Crystal  Space group  System  Method  Remark  Result
PrAlH6  R-3m  -  HSE06  -  largest atomic spin magnetic moment 1.895 μB
Pd9CuZn2  P4/mmm  -  r2SCAN  -  a-axis lattice constant 3.871 Å; c-axis length 11.52 Å
WRh8  I4/mmm  -  PBEsol  -  cell volume per atom 14 Å³ per atom
CuNiO2  C2/m  -  r2SCAN  -  a-axis lattice constant 5.046 Å; unit-cell edge length b 2.913 Å; c-axis length 5.873 Å; ρ 6.194 g/cm³; mean distance to the closest neighbouring atom 1.849 Å; average distance from Cu to its 2 nearest neighbors 1.813 Å
IrRh3Cu3  P63/m  -  PBEsol  -  average DOS within approximately ±0.4 eV of the Fermi level 1.030 states/eV per atom; Voigt–Reuss–Hill shear modulus 83.52 GPa; Hill Young's modulus EH 224.9 GPa; stiffness matrix element C11 380.9 GPa; stiffness matrix element C12 193.1 GPa; stiffness matrix element C13 163.9 GPa
ScCuSe2  P3m1  -  HISS  -  calculated minimum direct energy gap 2.806 eV
NbMoRu6  P4/mmm  W substituting for Nb, 1 in 4  r2SCAN  -  average DOS within approximately ±0.4 eV of the Fermi level 0.961 states/eV per atom
Ni7Al3  C2/m  -  r2SCAN  -  a-axis lattice constant 12.78 Å; unit-cell edge length b 3.641 Å; c-axis length 4.959 Å; ρ 7.351 g/cm³; mean distance to the closest neighbouring atom 2.431 Å; conventional unit-cell parameter β 105.6 degrees
Hg5S3Se2  C2  (100) surface, 14.2 Å film  HISS+SOC  -  EA 4.9 eV
Mg3Si2  P4/mbm  Al-for-Si substitution (Al_Si), sublattice concentration 1/16  WC  doubtful: it includes the strain energy of another functional's geometry  ΔE_sub 0.4 eV
NiAl7  Fm-3m  Si-for-Al substitution (Si_Al) (next to 12 Al), sublattice concentration 1/28  PBEsol  -  ΔE_sub 0.1 eV
In2GaAl3Sb6  P1  neutral vacancy on the Sb sublattice (V_Sb) (site 3 of 3), 36-atom cell, chemical potentials of the pure elements  PBEsol  doubtful  E_form 2.6 eV
hafnium digermanide  -  thin (100)-oriented layer, ≈8-Å-thick layer  PBEsol  -  a-axis lattice constant 3.746 Å; unit-cell edge length b 14.75 Å; mean distance to the closest neighbouring atom 2.624 Å; z_max − z_min of the atomic positions 6.255 Å
TiMn2Pt  P4/mmm  Zr substituting for Ti, 1 in 8  r²SCAN+rVV10  -  average DOS within approximately ±0.4 eV of the Fermi level 0.883 states/eV per atom; net spin magnetic moment per cell 0.001 μB; largest atomic spin magnetic moment 3.757 μB
Ca2SF2(11-20) surface  P-3m1  9.7 Å thin film  r2SCAN  -  EA 1.2 eV
Ta2NbCN2(11-20) surface  P3m1  5.9 Å thin film  PET-OMat-S (machine-learned potential)  -  surface formation energy 2.6 J/m²